At the transition-state theory on r2SCAN+rVV10 level, stepped W(110) with a close-packed step and a single W adatom (remark: this method missed its lab check on barriers; the slab's magnetism may be an artefact) shows a hop frequency per pathway for crossing the descending step at 25 °C of 6.3e-27 s⁻¹, a hop frequency per pathway for crossing the descending step at 100 °C of 3.8e-19 s⁻¹, a hop frequency per pathway for crossing the descending step at 250 °C of 2.8e-10 s⁻¹ and a hop frequency per pathway for crossing the descending step at 400 °C of 2.4e-05 s⁻¹. At the transition-state theory on r2SCAN+rVV10 with PBEsol's prefactor level, a single Ru adatom at a type-A step edge (square microfacet) of Rh(111) (remark: this method missed its lab check on barriers; functionals disagree on its spin; the slab's magnetism may be an artefact) shows a hop frequency per pathway for crossing the descending step at 25 °C of 220 s⁻¹, a hop frequency per pathway for crossing the descending step at 100 °C of 25000 s⁻¹, a hop frequency per pathway for crossing the descending step at 250 °C of 5.5e+06 s⁻¹ and a hop frequency per pathway for crossing the descending step at 400 °C of 1.1e+08 s⁻¹. At the transition-state theory on r2SCAN+rVV10 with PBEsol's prefactor level, a Ru monomer at a triangular-microfacet B step of Ru(0001) with every third edge atom replaced by W (remark: this method missed its lab check on barriers; the program warned about an electronic state; the slab's magnetism may be an artefact; the added element's arrangement is assumed) shows a hop frequency per pathway for crossing the descending step at 25 °C of 10 s⁻¹, a hop frequency per pathway for crossing the descending step at 100 °C of 2000 s⁻¹, a hop frequency per pathway for crossing the descending step at 250 °C of 840000 s⁻¹ and a hop frequency per pathway for crossing the descending step at 400 °C of 2.4e+07 s⁻¹. At the transition-state theory on PBEsol with r2SCAN+rVV10's prefactor level, a single Ir adatom at a B step (with a triangular microfacet), with W in every second site of its edge, of Ir(111) (remark: the same calculation in r2SCAN+rVV10 missed its lab check on barriers; the added element's arrangement is assumed) shows a hop frequency per pathway for crossing the descending step at 25 °C of 2.2e+06 s⁻¹, a hop frequency per pathway for crossing the descending step at 100 °C of 3.3e+07 s⁻¹, a hop frequency per pathway for crossing the descending step at 250 °C of 7.4e+08 s⁻¹ and a hop frequency per pathway for crossing the descending step at 400 °C of 4.2e+09 s⁻¹. At the transition-state theory on RPBE with r2SCAN+rVV10's prefactor level, an isolated Ir adatom at a close-packed step edge of Cu(100) (remark: the same calculation in r2SCAN+rVV10 missed its lab check on barriers; the adatom is metastable, as it's lower once it enters or rearranges the surface) shows a hop frequency per pathway for crossing the descending step at 25 °C of 2.8e-16 s⁻¹, a hop frequency per pathway for crossing the descending step at 100 °C of 1.3e-10 s⁻¹, a hop frequency per pathway for crossing the descending step at 250 °C of 0.00036 s⁻¹ and a hop frequency per pathway for crossing the descending step at 400 °C of 1.4 s⁻¹. According to transition-state theory on RPBE with r2SCAN+rVV10's prefactor, Al/Al(111), single adatom at a B-type step (remark: the same calculation in r2SCAN+rVV10 missed its lab check on barriers) has a hop frequency per pathway for crossing the descending step at 25 °C of 3.3e+10 s⁻¹ and a hop frequency per pathway for crossing the descending step at 100 °C of 7.7e+10 s⁻¹. At the transition-state theory on RPBE with r2SCAN+rVV10's prefactor level, an isolated Mg adatom at a close-packed step edge of Mo(110) (remark: the same calculation in r2SCAN+rVV10 missed its lab check on barriers) shows a hop frequency per pathway for crossing the descending step at 25 °C of 6000 s⁻¹, a hop frequency per pathway for crossing the descending step at 100 °C of 360000 s⁻¹, a hop frequency per pathway for crossing the descending step at 250 °C of 3.9e+07 s⁻¹ and a hop frequency per pathway for crossing the descending step at 400 °C of 5.2e+08 s⁻¹. According to transition-state theory on RPBE with r2SCAN+rVV10's prefactor, Ag/Ag(111), single adatom at a B-type step (remark: the same calculation in r2SCAN+rVV10 missed its lab check on barriers) has a hop frequency per pathway for crossing the descending step at 25 °C of 8.6e+07 s⁻¹, a hop frequency per pathway for crossing the descending step at 100 °C of 6e+08 s⁻¹, a hop frequency per pathway for crossing the descending step at 250 °C of 5.6e+09 s⁻¹ and a hop frequency per pathway for crossing the descending step at 400 °C of 1.9e+10 s⁻¹. At the transition-state theory on RPBE level, a single Mo adatom at an A step (with a square microfacet) of Co(0001) (remark: the same calculation in r2SCAN+rVV10 missed its lab check on barriers; a lower route may have been missed; functionals disagree on its spin) shows a hop frequency per pathway for crossing the descending step at 25 °C of 1.1 s⁻¹, a hop frequency per pathway for crossing the descending step at 100 °C of 390 s⁻¹, a hop frequency per pathway for crossing the descending step at 250 °C of 300000 s⁻¹ and a hop frequency per pathway for crossing the descending step at 400 °C of 1.2e+07 s⁻¹.